Simulation summary

An interstitial H atom ($\mathrm{H_{i}}$) in ferroelectric LiNbO$_3$ was studied in hybrid DFT (HSE06), where its distance between H and its nearest neighbor O in the +1 charge state equals 0.97 Å, its distance between H and its nearest neighbor O in the 0 charge state equals 0.97 Å and its distance between H and its nearest neighbor Nb in the -1 charge state equals 1.70 Å. A pair made of a Mg-for-Si substitution and a Sn-for-Si substitution ($\mathrm{Mg_{Si}}$–$\mathrm{Sn_{Si}}$) in alpha-quartz SiO$_2$ (#154) (net charge -2 e) was studied in DFT (r2SCAN) (remark: such values missed their lab check), where its initial-state chemical shift of the silicon 2p binding energy for one atom 4.7 Å from the centre of the defect, referenced to the perfect lattice equals -1.46 eV and its initial-state chemical shift of the oxygen 1s binding energy for one atom 4.9 Å from the centre of the defect, referenced to the perfect lattice equals -1.31 eV. Within hybrid DFT (HSE06), an O atom (bonded to 1 Ga at 1.90 Å, 1 In at 2.13 Å and 1 Hf at 2.17 Å; 3.6 Å from the defect's centre; 1.9 Å into the amorphous In3GaZn2O8 from the interface) at N on O's site with added H (charge +2; 1.6 Å into the amorphous In3GaZn2O8 from the interface) in a stack of a-HfO$_2$/a-In$_3$GaZn$_2$O$_8$ stack (remark: one small model of the interface; includes a wider rearrangement of the stack; a lower structure may be missing) is found to have a ground-state intrinsic atomic orbital charge q$_{IAO}$ of O of -0.82 e. Within transition-state theory on ωB97M-V//r²SCAN+rVV10, the etch step *AlF + HF(g) → *AlF-F + H (on 1 O) (HF splitting its H-F bond; once the site has reacted with 1 HF) on clean (0001) facet of α-Al$_2$O$_3$ (A = 1.37 nm² per surface cell) (remark: not checked against measurements; a barrierless path may exist) is found to have a log10 of the pseudo-first-order rate constant in s⁻¹ per free site, from the gas at 1 Torr and 250 °C of 2.1, a log10 of the pseudo-first-order rate constant in s⁻¹ per free site, from the gas at 1 Torr and 600 °C of 2.0, a log10 k (k in s⁻¹) at 25 °C, starting from the adsorbed state of 2.1, a log10 k (k in s⁻¹) at 250 °C, starting from the adsorbed state of 6.2 and a log10 k (k in s⁻¹) at 600 °C, starting from the adsorbed state of 8.3. A Sn-for-Zr substitution ($\mathrm{Sn_{Zr}}$) in m-ZrO$_2$ (neutral charge state) was studied in DFT (PBEsol), where its on-site IFC of Sn (softest axis) equals 18.2 eV/Å², its on-site IFC of Sn (intermediate axis) equals 21.9 eV/Å² and its maximum principal value of the onsite force-constant tensor Φ$_{ii}$ of the tin atom equals 23.0 eV/Å². An isolated [110] nanowire with a diameter of 1.71 nm, made of Mo (#229) (65 atoms/cell, 300 K, I ∥ wire axis) was studied in DFT (r2SCAN) (remark: not checked against measurements; the k-mesh may miscount a channel), where its ballistic Landauer conductance at μ − E$_F$ = -0.2 eV equals 12.1 G₀, its ballistic Landauer conductance at μ − E$_F$ = -0.1 eV equals 15.5 G₀, its ballistic Landauer conductance at μ − E$_F$ = +0.1 eV equals 14.3 G₀ and its ballistic Landauer conductance at μ − E$_F$ = +0.2 eV equals 15.0 G₀. Within ωB97X-D3(BJ), the gas-phase oxidative addition Ir(MeCp) + NH3 → IrH(MeCp)(NH2) is found to have a ΔS$_r$(T = 298 K, P = 1 bar) of -170.5 J/(mol K) and a reaction zero-point energy change ΔE$_{ZPE}$ of 7.9 kJ/mol. Within r²SCAN ΔSCF on r²SCAN+rVV10 geometries, a surface N atom (bonded to H and Si, and to Si of the adsorbate; donating an H bond to N; level with the adsorbate-free surface's top heavy atom) beside the adsorbed product of the step N-H* + SiH2(NHtBu)2 → N-SiH2(NHtBu)* + tBuNH2 on β-Si$_3$N$_4$(0001) surface with 6.0 NH$_2$ and 6.0 NH groups per nm² (coverage = 0.67/nm2) (remark: its lab check passed, but had no case like this; the product may have lower forms) is found to have a N 1s core ionization energy (relative to the vacuum level of the surface with no adsorbate, calibrated using one experimental peak) of 401.38 eV, a N 1s BE shift from the substrate signal of 0.96 eV, an initial-state term of ΔE$_B$(N 1s) relative to the substrate line of 0.51 eV and a final-state contribution to the N 1s core-level shift relative to the substrate peak of 0.45 eV. Within transition-state theory on CCSD(T)//PBE0-D3(BJ), the gas-phase reaction Ni(dmap)2 + H2 → NiH(dmap) + Hdmap (dmap: 1-dimethylamino-2-propoxo) (remark: not checked against measurements; the saddle lies below the separated products; a ground state's spin is unsure; the products need a change of spin; oxidative addition wasn't searched) is found to have a log10(k$_{obs}$/s⁻¹) under pseudo-first-order conditions, 100 Pa co-reactant, 200 °C of -14.1, a log10(k$_{obs}$/s⁻¹) under pseudo-first-order conditions, 100 Pa co-reactant, 300 °C of -10.9 and a log10(k$_{obs}$/s⁻¹) under pseudo-first-order conditions, 100 Pa co-reactant, 400 °C of -8.7. An O atom (bonded to 1 In and 2 Ga; 3.12 Å from the defect) at an O vacancy (charge +2; the missing O was bonded to 2 In and 1 Ga; nearest metals In at 2.4 Å, Ga at 2.5 Å, In at 2.6 Å, Ga at 3.2 Å and In at 3.4 Å) in amorphous InGaZnO4 of low density (5.24 g/cm³) was studied in LAK on r²SCAN geometries (remark: such values missed their lab check; a learned potential made the glass), where its electric quadrupole coupling constant C_Q of the O-17 nucleus equals 5.13 MHz. Within r²SCAN+rVV10//rev-vdW-DF2, CH2CNHC adsorbed on Rh(111) (remark: the same calculation in rev-vdW-DF2 missed its lab check; the slab's lower magnetic state isn't used) is found to have a formation energy referenced to gas-phase CH$_4$, NH$_3$ and H$_2$ of 4.01 eV. neutral Si–N hydrolysis of Si(NH$_2$)(OH)$_2$-NH$_2$ (Si3N4 cluster model) in water (3 further explicit waters, in pure water, a second alternative to the lowest path found, associative path) was studied in ωB97M-V/SMD//B3LYP-D4 (remark: this method missed its lab check; ωB97M-V's Si-N barriers are far below those from measured etch rates), where its largest free energy barrier at 25 °C measured from the reactants or any preceding minimum equals 61.7 kJ/mol.